First-principles data

Crystal & System & Method & Remark & Polymorph energy of the bulk from which the slab was cut, measured from the monoclinic (P21/c) bulk [meV per cation] \\
\hline
free-standing (111) slab of nonpolar orthorhombic (Pbcn) ZrO2 with 5 cation layers & (a, b, c) = (5.0, 5.6, 5.2) Å for indexing, 2:1 F-for-O exchange on both faces, 2 O replaced per face per 48 Å² cell & r2SCAN on r2SCAN+rVV10 geometries & not checked against measurements & 125.9 \\